Simulation summary

Crystal & Space group & Functional & Net magnetic moment [μB per atom] \\
\hline
potassium nickel manganese chloride K₂NiMnCl₆ & P4/m & r²SCAN+U & 0.00 \\
yttrium aluminum silicide YAlSi & Cmcm & r2SCAN meta-GGA & 0.00 \\